First-principles data

compound	symmetry	method	remark	ΔE<sub>mix</sub> vs. I4/mmm FePt<sub>4</sub>Ni<sub>4</sub> and I4/mmm FeMn<sub>4</sub>Ni<sub>4</sub> [meV per atom]	Poisson's ratio from the Hill-averaged bulk and shear moduli	longitudinal sound speed in the polycrystalline material [km/s]	v<sub>t</sub> (polycrystal) [km/s]	elastic Debye temperature θ<sub>D</sub> [K]
FeMn<sub>3</sub>Ni<sub>4</sub>Pt	Imm2, #44	PBEsol	not the ground state	31.25	0.275	5.116	2.852	417.1